According to optB88-vdW, V substituting for Nb in TaNbC in P3m1 (11.1% V) has a density of states N(E) averaged over approximately EF ± 0.4 eV of 0.397 states/eV per atom. According to DFT-r2SCAN, a strontium atom occupying an yttrium lattice site in AlB2-type YB2 (sublattice concentration 1/8) has an energy of substitution of 3.0 eV. At the DFT-HSE06 level, Mn2Hf2ZrS8 in C2 shows a calculated band gap of 1.4 eV. According to DFT-PBEsol, the (010) Sr2UCu2S5 surface in C2/m (3.9 Å thick film) has a VBM depth below vacuum of 3.6 eV. At the DFT-r2SCAN level, a neutral C vacancy (site 2 of 6) in Hf2Ta3VC6 in P3m1 (48-atom cell, from the pure elements) shows a defect formation energy of 1.4 eV. According to DFT-PBEsol, OsRuFe2P4 in Pm has an E_f of -0.6 eV/atom. At the MACE-MPA-0 (machine-learned potential) level, Cr2Co3Ir3 in Fmmm shows a bulk elastic modulus of 245 GPa. According to DFT-HSE06, a sheet of NbSn2S6 has a WF of 6.1 eV. According to OFR2, Na substituting for Ca in CaLaAl2Si2 in P-3m1 (1 in 4) has a density of states N(E) averaged over approximately EF ± 0.4 eV of 0.436 states/eV per atom. At the WC level, Mg2ZrPt3 in P4/mmm shows a density of states N(E) averaged over approximately EF ± 0.4 eV of 0.491 states/eV per atom. At the TASK level, the (11-20) ordered W0.5Mo0.5AlN2 surface in P3m1 (6.0 Å thick film) shows a calculated band gap of 0.7 eV. At the DFT-PBEsol level, Ir2Cu3 in R-3m shows a lowest zone-centre optic mode frequency (negative when imaginary) of 69.45 cm^-1. At the HISS level, the (010) Au8CuGe2 surface in C2/m (16.0 Å thick film) (remark: doubtful: it includes the strain energy of another functional's geometry) shows a surface energy γ of 0.8 J m⁻². According to PET-OMat-S (machine-learned potential), the (010) surface of La2ZnRhO6 in P21/c (5.7 Å film) has a surface energy γ of 1.0 J m⁻². At the TM level, the (111) Cs2PoI6 surface in Fm-3m (20.3 Å thick film) shows an E_vac − E_CBM of 4.0 eV. At the DFT-PBEsol level, PdCu4In in F-43m shows a density of states N(E) averaged over approximately EF ± 0.4 eV of 0.367 states/eV per atom. According to DFT-r2SCAN, Pt4Cu2InGa in I4/mmm has a mean atomic volume of 15 Å³/atom. According to DFT-HSE06, a gallium atom occupying a nickel lattice site in L12 MnNi3 (sublattice concentration 1/24) (remark: doubtful) has a net spin magnetisation per cell of 46.75 μB. At the DFT-PBEsol level, the (110) HfPd2Cu surface in P4/mmm (4.7 Å thick film) shows a surface energy γ of 1.6 J m⁻². At the BLYP level, HgSn3SbAs in P21/m shows a calculated band gap of 0.0 eV. At the r²SCAN+rVV10 level, a lead atom occupying an aluminum lattice site (site 1 of 3) in AgAl5 in P-3m1 (sublattice concentration 1/20) shows an energy of substitution of 1.8 eV. At the DFT-r2SCAN level, a neutral N interstitial in HfTa2Nb3N6 in P-6m2 (48-atom cell, from the pure elements) shows a defect formation energy of 4.4 eV. At the DFT-PBEsol level, the (100) W2Cr surface in I4/mmm (7.6 Å thick film) shows a density of states N(E) averaged over approximately EF ± 0.2 eV of 0.947 states/eV per atom, a spin polarization near EF of 4.61 % and a highest spin moment of any atom of 1.975 μB. At the SevenNet-l3i5 (machine-learned potential) level, ordered Cs0.5K0.5AsF4 in C2 shows a bulk elastic modulus of 12 GPa.